Simulation summary

Q: What does binary-encounter-Bethe (BEB) theory on Hartree-Fock orbitals with an ωB97M-V threshold give for gaseous La(NH2)3 (name: triamidolanthanum) (remark: not checked against measurements; Hartree-Fock's electronic state may differ from DFT's)?
A: The σ$_{max}$ (total electron-impact ionization) is 13.8 Å² and the electron impact energy at maximum σ$_{ion}$ is 74 eV.

Q: What does binary-encounter-Bethe (BEB) theory on Hartree-Fock orbitals with an ωB97M-V threshold give for gaseous GaH(OH)2 (name: hydridodihydroxogallium) (remark: not checked against measurements)?
A: The σ$_{max}$ (total electron-impact ionization) is 6.62 Å² and the electron impact energy at maximum σ$_{ion}$ is 94 eV.

Task: estimate the binary-encounter-Bethe (BEB) theory on Hartree-Fock orbitals with an ωB97M-V threshold result for gaseous SiMe3(acac) (name: (acetylacetonato)trimethylsilane) (remark: not checked against measurements).
Answer: σ$_{max}$ (total electron-impact ionization) 24.7 Å² and electron impact energy at maximum σ$_{ion}$ 80 eV

Q: What does binary-encounter-Bethe (BEB) theory on Hartree-Fock orbitals with an ωB97M-V threshold give for gaseous CdF2 (name: cadmium difluoride) (remark: not checked against measurements)?
A: The σ$_{max}$ (total electron-impact ionization) is 5.90 Å² and the electron impact energy at maximum σ$_{ion}$ is 118 eV.